Simulation summary

Ti$_3$SiC$_2$ (space group P6$_3$/mmc), Ag$_{C}$ defect; r2SCAN; QTAIM atomic charge q(Ag) -0.76 e; local magnetic moment on Ag 0 μ_B; defect relaxation volume 13.1 Å³; shortest silver-titanium distance 2.43 angstrom; shortest silver-carbon distance 2.45 angstrom; shortest silver-silicon distance 3.06 angstrom
GaN, nearest-neighbor In$_{Ga}$–V$_{Ga}$ pair, charge -2, spin 1/2, about Cs symmetry, nucleus: Ga with 4 N at 1.85 to 1.99 Å, 3.84 Å from the atom with the most spin, mean of 2 alike; DD-PBE0 on HSE06 geometries; C$_Q$(⁶⁹Ga) -30.9 MHz; site spin magnetisation (Voronoi-cell integration) -0.001 electrons
clean (0001) surface of ruthenium, C atom (bonded to 3 H and C; one of 8 alike) of intact adsorbed Hf(OiPr)4, θ = 0.63 nm⁻²; r²SCAN ΔSCF on r²SCAN+rVV10 geometries (remark: its lab check passed, but had no case like this); BE(C 1s) relative to the Fermi edge with single-line experimental calibration 284.49 eV
Si$_2$CN$_4$ (space group Aea2), Be$_{C}$ defect, μ_Be = -2.6 eV and μ_C = 0 eV, referenced to the elements; r²SCAN with HSE06 band edges (remark: the host itself is unstable; the chemical potentials are unsure; not converged with the cell's size; an unsure finite-size correction; not checked against measurements); energy of formation for net charge +4 with the electron chemical potential at the VBM 0.38 eV; energy of formation for net charge +3 with the electron chemical potential at the VBM 0.88 eV
monoclinic HfO$_2$ (P21/c) alloyed with Sc and V at 6.25% and 6.25% of the metal sites, respectively, unstressed, disorder represented by a single Hf$_{28}$Sc$_2$V$_2$O$_{64}$ quasirandom cell; r²SCAN+rVV10 (remark: not checked against measurements); bulk modulus (Voigt–Reuss–Hill average) 168 GPa; G$_H$ 88 GPa
non-crystalline InGaZnO$_4$ formed by cooling at 270 kelvin per picosecond, nearest metal to an H on metal at an O vacancy holding one H (charge -1; with two electrons trapped on metals); LAK on r²SCAN geometries (remark: such values missed their lab check; a learned potential made the glass; most sites may ionize in a larger cell; most sites include a lasting rearrangement of the glass; most sites are probably less stable than at charge +1); mean absolute ⁶⁷Zn quadrupolar coupling constant C_Q over 9 sites where that atom is Zn 28.4 MHz; minimum magnitude of the ⁶⁷Zn quadrupolar coupling constant C_Q over 9 sites where that atom is Zn 16.8 MHz; max abs(C_Q) of ⁶⁷Zn over 9 sites where the atom is Zn 54.1 MHz; standard deviation (1σ) of the magnitude of the ⁶⁷Zn quadrupolar coupling constant C_Q over 9 Zn sites 13.2 MHz
a shorted capacitor of tetragonal (P4mm) PbTiO3 (001) between Au(001) electrodes, 17 cation planes thick, ending in TiO2, fcc Au strained to fit the film, abrupt single-domain model; r²SCAN+rVV10 (remark: not checked against measurements); lower principal epitaxial strain of the electrode on the film (tensile positive) -5.7 %; maximum principal strain of the electrode matched to the film (tensile positive) -5.7 %
YAl$_3$N$_4$ (space group Cm), Li$_{Y}$ defect, alloy with an ordered atomic arrangement; r²SCAN with HSE06 band edges (remark: the host's gap may be too narrow; not converged with the cell's size); (2+/+) thermodynamic transition level above the valence band edge 0.46 eV; (2+/+) thermodynamic transition level below the conduction band edge 3.25 eV; (+/0) thermodynamic transition level above the valence band edge 1.18 eV; (+/0) thermodynamic transition level below the conduction band edge 2.53 eV; (0/−) thermodynamic transition level above the valence band edge 1.86 eV; (0/−) thermodynamic transition level below the conduction band edge 1.85 eV
dimer-reconstructed Si$_{0.5}$Ge$_{0.5}$(100) bearing OH on Si and H on Ge in all dimers, in an alternating left-right pattern along the row, N atom (in C8H25N4Zr; bonded to 2 C and Zr; one of 3 alike) of reacted Zr(NMe2)4 (turned into C8H25N4Zr (with H from the slab, on O)), θ = 0.82 nm⁻²; HSE06 ΔSCF on r²SCAN+rVV10 geometries (remark: its lab check passed, but had no case like this; one random arrangement of the alloy; other products may be lower); N 1s binding energy (referenced to the vacuum level of the adsorbate-free surface, calibrated to one measured line) 402.14 eV
GaAs, nearest-neighbor Zn$_{Ga}$–V$_{Ga}$ pair, net magnetization 2 μB (q = 0), 1 μB (q = -1); HSE06 (remark: the same atoms are lower as another defect; it has rearranged away from the named sites; other motions may carry the capture; one vibration describes it poorly; such barriers missed their lab check, and real ones can be far lower); activation barrier for capture of an electron at charge 0, Marcus model 0.05 eV
the gas-phase dissociation GaMe2(hmds)⁻ → GaMe2⁻ + hmds, hmds: bis(trimethylsilyl)amido; ωB97M-V//ωB97X-D3(BJ) (remark: not checked against measurements); ΔE of dissociation at 0 K 3.31 eV
second transition state in the aqueous oxidation of the Si-Si bond of SiH(SiH3)F-SiH3 (a cluster model of silicon) by H2O2 with HCl, 3 further explicit waters, etchant at 1 mol/L, its parts already together, multistep oxidation; at this point: 2 Si-O bonds form, Si-Si breaks, O-O breaks and H transfer; ωB97M-V/SMD//B3LYP-D4; Wiberg bond order between the central Si and the leaving Si 0.77; central Si atomic charge (IAO) 0.85 e; intrinsic atomic orbital (IAO) charge of the departing silicon 0.37 e; Wiberg index of the developing Si···O bond 0.05
clean Si(100)-p(2×2) (buckled dimers) + 13.5 F/nm², one impact of a neutral 25 eV Ne atom, vertical incidence, aimed 0.1 Å from the highest Si, line passing 1.30 Å from an F at z = +0.8 Å and 1.50 Å from an F at z = +0.6 Å (z up from the top), slab 0 K; PBEsol molecular dynamics (remark: not checked against measurements; one trajectory, not a mean); kinetic energy of the scattered Ne 5.51 eV; retained energy fraction of reflected Ne 22.0 %
Zn$_2$SnO$_4$ (P$_{4122}$) doped with 3.1×10^21 cm^-3 Ta on Zn sites (12.5% substitution), periodic neutral impurity centers of point group 1, first coordination shell of 6 O, pristine r2SCAN lattice vectors, non-SOC calculation; TASK on r²SCAN geometries (remark: not checked against measurements; its carriers are neither clearly free nor bound); calculated centre of gravity of the lowest majority-spin impurity band in the gap above the valence-band edge 0.23 eV; calculated E$_{min}$(IB, majority spin) − E$_{VBM}$ for the lowest in-gap impurity band 0.10 eV; calculated top of the lowest impurity band in the majority-spin channel in the band gap, measured from the valence band maximum 0.35 eV; filling fraction of the lowest in-gap impurity band in the majority spin channel 100 %; Ta weight of the lowest majority-spin impurity band in the band gap 1 %; Ta-neighbor weight of the lowest impurity band in the majority-spin gap 9 %
(111) face of bare silver, ordered monolayer of the alcohol C4H10O (R-OH → RO* + ½ H2, R = butyl), molecules packed at 5.56 per nm², 2 to a cell; r²SCAN+rVV10 on rev-vdW-DF2 geometries (remark: not checked against measurements); ΔE$_{rxn}$ per molecule (vs uncoated surface + gas, negative if favourable) -0.16 eV; surface work function prior to functionalisation 4.53 eV
Si–N bond-breaking reaction between OH⁻ and SiF$_2$-NH in the Si3N4 model ring SiF$_2$NH(SiH$_2$NH)$_3$ under aqueous conditions, 3 additional explicit H₂O, etchant at 1 mol L⁻¹, associative reaction path; ωB97M-V/SMD//B3LYP-D4 (remark: this method missed its lab check); complexation free energy at 25 °C (reactant complex minus separated reactants) 28.3 kJ mol⁻¹; G$_{rel}$ of the 1st TS (forming Si–O bond, 25 °C, zero at separated reactants) 42.3 kJ mol⁻¹; ΔG of the first intermediate (adduct) vs. separated reactants at 25 °C 30.9 kJ mol⁻¹; free energy of intermediate 2 (an adduct) with respect to the isolated reactants at 25 °C -46.8 kJ mol⁻¹; Int3 adduct free energy vs. free reactants (25 °C) 9.0 kJ mol⁻¹; Gibbs free energy of TS4 (Si–N cleavage and H transfer) relative to the separated reactants at 25 °C 13.6 kJ mol⁻¹